Simulation summary

VMn3Sn2C2 (P3m1) | GGA-PBEsol | bulk elastic modulus 164 GPa
W3MoAl2C2 (#156) | PET-OMAD-S (machine-learned potential) | bulk elastic modulus 171 GPa